Computed values

Formula & Symmetry & System & Theory & Remark & Result \\
\hline
Mg$_{2}$ZnAl & #99 & - & PBEsol & without LO-TO splitting & highest phonon wavenumber at q = 0 (without LO–TO splitting) 254 cm^-1 \\
TaCu$_{2}$ & #71 & - & r2SCAN & - & ρ 12.40 g/cm^3; mean distance to the closest neighbouring atom 2.595 angstrom; unit-cell edge length a 2.660 angstrom; b-axis lattice constant 3.946 angstrom; c-axis lattice parameter 7.858 angstrom; average nearest-neighbor distance at the 12-coordinate Cu site 2.689 angstrom \\
Nb$_{2}$MnPd$_{9}$ & #123 & - & PBEsol+SOC & - & magnetization M 0.42 Bohr magnetons per atom \\
Zn2SeTe & R3m & R3m order with 12% unlike pairs & HSE06 & - & V/N 26.0 Å3/atom \\